Calculated properties

La4H3FCl8 in Imm2
functional: rVV10
shear modulus (Hill average): 17.39 GPa
Young's modulus (Hill average): 43.82 GPa
highest zone-centre vibration of the computed cell: 1139 cm⁻¹
energy of mixing from LaHCl2 and LaFCl2 in the P63/mmc structure: 2.815 meV/atom
Poisson's ratio (Hill average): 0.260

intermetallic PdAg5Sn2 in P3m1, neutral native Sn interstitial, periodic cell with 32 atoms
functional: DFT-PBEsol
remark: doubtful: the cell, or its vacuum, may be too small for this result
density of states within about 0.4 eV of the Fermi level: 0.333 states/eV per atom